Simulation summary

monoclinic HfO2, Si_Hf, in the q = -2 charge state / r2SCAN / Si off-site displacement Δr: 0.49 Å
zinc-blende AlAs (space group F-43m), Si_As, in the q = -1 charge state / r2SCAN / Si off-site displacement Δr: 0.00 Å